Calculated properties

A neutral Hf vacancy (VHf) (site 1 of 3) in orthorhombic ordered Hf0.75Ti0.25N in Pmm2 (supercell of 32 atoms) was studied in r²SCAN, where its density of states within about 0.4 eV of the Fermi level equals 0.280 states/eV per atom. Ta2NbWAl12 in Pmmm was studied in GGA-PBEsol, where its density of states within about 0.4 eV of the Fermi level equals 0.242 states/eV per atom.